| formula | symmetry | theory | result | experiment |
|---|---|---|---|---|
| LaThSe₂ | P4/mmm | PBEsol | shear modulus 33 GPa; Young's modulus 90 GPa | - |
| CdTe (cadmium(II) telluride) | P6₄22 | r2SCAN+rVV10 | formation energy -0.45 eV/atom | CdTe (F-43m): formation enthalpy = -24.3 kcal/mol, or -0.5269 eV/atom (298 K) |
| Sr₆YFe(BO₃)₆ | R3̄ | r2SCAN+U | calculated least direct gap 2.86 eV; calculated band gap with spin-orbit coupling 2.69 eV | - |
| RbCrVO₃F₃ | P3 | r2SCAN+U | density 3.49 g/cm³; energy above competing phases 44 meV/atom | - |